First-principles data

At the PBEsol on HSE06 geometries level, rhenium incorporated on the silicon sublattice (Re_Si) in alpha-quartz silica (charge +2, spin 1/2, about C2 symmetry, nucleus: Si with 4 O at 1.58 to 1.73 Å, 3.28 Å from the atom with the most spin, mean of 2 alike) (remark: the isotropic part lacks core polarization) shows an A_iso(²⁹Si) of -5.99 MHz and an axial component b of the ²⁹Si hyperfine tensor (A∥ = a + 2b) of -1.09 MHz. At the r2SCAN on HSE06 geometries level, vanadium incorporated on the silicon sublattice next to a carbon-site vacancy in 4H-silicon carbide (4H polytype, charge +2, spin 1/2, on the hexagonal site of C and the quasi-cubic site of Si, about Cs symmetry, nucleus: Si with 4 C at 1.87 to 1.89 Å, 3.11 Å from the atom with the most spin, mean of 2 alike) (remark: the isotropic part lacks core polarization) shows an A_iso(²⁹Si) of -19.8 MHz and an axial component b of the ²⁹Si hyperfine tensor (A∥ = a + 2b) of -1.46 MHz. At the HSE06 level, titanium incorporated on the hafnium sublattice next to a hafnium-site vacancy (Ti_Hf–V_Hf) in hafnium silicate (I4₁/amd) (charge -1, spin 1/2, about C1 symmetry, nucleus: Si with 4 O at 1.63 Å, 3.41 Å from the atom with the most spin) (remark: this charge is never the stable one; the isotropic part lacks core polarization) shows an A_iso(²⁹Si) of 1.26 MHz and an axial component b of the ²⁹Si hyperfine tensor (A∥ = a + 2b) of -0.39 MHz. At the HSE06 level, a vacancy of Si next to interstitial Li in diamond cubic Si (Fd-3m) (charge +1, spin 1, about C3v symmetry, nucleus: Si with 4 Si at 2.35 to 2.36 Å, 5.78 Å from the atom with the most spin, mean of 6 alike) (remark: the isotropic part lacks core polarization) shows an A_iso(²⁹Si) of -3.45 MHz and an axial component b of the ²⁹Si hyperfine tensor (A∥ = a + 2b) of -1.05 MHz. According to DD-PBE0 on HSE06 geometries, cadmium incorporated on the silicon sublattice (Cd_Si) in β-silicon nitride (P6₃/m) (charge -1, spin 1/2, about Cs symmetry, nucleus: Si with 4 N at 1.72 to 1.73 Å, 1.73 Å from the atom with the most spin, the higher in isotropic coupling's size of 2 such) (remark: the isotropic part lacks core polarization) has an A_iso(²⁹Si) of 29.5 MHz and an axial component b of the ²⁹Si hyperfine tensor (A∥ = a + 2b) of 0.18 MHz. According to r2SCAN on HSE06 geometries, gallium incorporated on the zirconium sublattice next to silicon incorporated on the zirconium sublattice (Ga_Zr–Si_Zr) in monoclinic zirconia (charge 0, spin 1/2, about C1 symmetry, nucleus: Si with 4 O at 1.64 to 1.66 Å, part of the defect, 2.88 Å from the atom with the most spin) (remark: a lower, rearranged state exists; the isotropic part lacks core polarization) has an A_iso(²⁹Si) of 19.7 MHz and an axial component b of the ²⁹Si hyperfine tensor (A∥ = a + 2b) of -0.56 MHz. According to HSE06, silver incorporated on the silicon sublattice (Ag_Si) in zinc-blende Si₀.₅Ge₀.₅ (an ordered alloy, charge +1, spin 1, about Cs symmetry, nucleus: Si with 4 Ge at 2.37 to 2.40 Å, 4.72 Å from the atom with the most spin, mean of 2 alike) (remark: the isotropic part lacks core polarization) has an A_iso(²⁹Si) of -1.65 MHz and an axial component b of the ²⁹Si hyperfine tensor (A∥ = a + 2b) of -2.11 MHz. According to PBEsol on HSE06 geometries, Sc on Si's site in Si2N2O (Cmc21) (charge 0, spin 1/2, about C1 symmetry, nucleus: Si with 1 O at 1.62 Å and 3 N at 1.71 to 1.75 Å, 1.75 Å from the atom with the most spin) (remark: the isotropic part lacks core polarization) has an A_iso(²⁹Si) of 18.4 MHz and an axial component b of the ²⁹Si hyperfine tensor (A∥ = a + 2b) of 0.19 MHz. According to PBEsol on HSE06 geometries, Al on Y's site next to Si on Y's site in cubic Y2O3 (Ia-3) (charge 0, spin 1/2, on the Y site with 6 O at a mean 2.28 Å and the Y site with 6 O at a mean 2.28 Å, about C1 symmetry, nucleus: Si with 4 O at 1.66 to 1.69 Å, part of the defect, 3.81 Å from the atom with the most spin) (remark: this charge is never the stable one; the isotropic part lacks core polarization) has an A_iso(²⁹Si) of -22.9 MHz and an axial component b of the ²⁹Si hyperfine tensor (A∥ = a + 2b) of -0.57 MHz. At the DD-PBE0 on HSE06 geometries level, La on Zr's site in ZrSiO4 (I41/amd) (charge +1, spin 1, about C1 symmetry, nucleus: Si with 4 O at 1.60 to 1.65 Å, 1.65 Å from the atom with the most spin) (remark: the defect's images may have set the spin's place; the isotropic part lacks core polarization) shows an A_iso(²⁹Si) of 12.4 MHz and an axial component b of the ²⁹Si hyperfine tensor (A∥ = a + 2b) of -0.56 MHz.